Computed values

Calculations on BaP2Si in I-42d, tetragonal with r²SCAN+rVV10 yield a modulus of rigidity of 33 GPa and an elastic modulus of 83 GPa. With DFT (r2SCAN), we obtain for Ge2N4Te2TiZr11 in Pmm2, orthorhombic a modulus of rigidity of 85 GPa and an elastic modulus of 215 GPa. Calculations on Mg31O40RuZn8 in Cmmm, orthorhombic with DFT (r2SCAN) yield a modulus of rigidity of 119 GPa and an elastic modulus of 290 GPa. With DFT (r2SCAN), we obtain for Ba3Ge2MgO8 in P-3, trigonal a modulus of rigidity of 51 GPa and an elastic modulus of 130 GPa. With r²SCAN+rVV10, we obtain for Bi2C4O6 in C2/m, monoclinic a modulus of rigidity of 20 GPa and an elastic modulus of 52 GPa. Calculations on CsCu4Sn2 in R-3m with r²SCAN+rVV10 yield a modulus of rigidity of 19 GPa and an elastic modulus of 52 GPa. Calculations on BeTe2Zn in Pna2_1, orthorhombic with DFT (r2SCAN) yield a modulus of rigidity of 32 GPa and an elastic modulus of 81 GPa. With DFT (r2SCAN), we obtain for Ni4Pd in Immm, orthorhombic a modulus of rigidity of 89 GPa and an elastic modulus of 234 GPa. With DFT (r2SCAN), we obtain for Cu3La4O6P3Y2 in Cmc2_1, orthorhombic a modulus of rigidity of 61 GPa and an elastic modulus of 156 GPa. Calculations on F4InO16S4Tl3 in P-1, triclinic with r²SCAN+rVV10 yield a modulus of rigidity of 20 GPa and an elastic modulus of 51 GPa. Calculations on InSnBr3 in Pnma with DFT (r2SCAN) yield a modulus of rigidity of 7 GPa and an elastic modulus of 19 GPa. With DFT (r2SCAN), we obtain for CsGe2N6Sc8Th in Pmmn, orthorhombic a modulus of rigidity of 48 GPa and an elastic modulus of 113 GPa.